r2SCAN+rVV10//rev-vdW-DF2 gives the reaction Ru(dmpd)2* + H* → Ru(dmpd)* + Hdmpd* on Ru(10-11) (Hdmpd: 2,4-dimethyl-1,3-pentadiene, dmpd: 2,4-dimethylpentadienyl) (remark: the same calculation in rev-vdW-DF2 missed its lab check; the path may rise further; only an estimate, as no saddle converged) a ΔE‡ from the separately adsorbed reactants of 1.50 eV.
RPBE//rev-vdW-DF2 gives the reaction CH3CH* + O* → CH2CH* + OH* on Mo(110) a ΔE‡ from the separately adsorbed reactants of 1.36 eV.
RPBE//rev-vdW-DF2 gives the surface reaction CH₂CCH₂* + O* ⟶ CH₂CCH* + OH* on the Ir(211) slab a ΔE‡ from the separately adsorbed reactants of 1.68 eV.
rev-vdW-DF2 gives the reaction RhCp(CO)2* + H* → Rh(CO)2* + CpH* on Rh(111) precovered with 5.1 H per nm² (1.57 nm² cell) (remark: this method missed its lab check on clean surfaces' barriers; only an estimate, as no saddle converged) a ΔE‡ from the separately adsorbed reactants of 1.78 eV.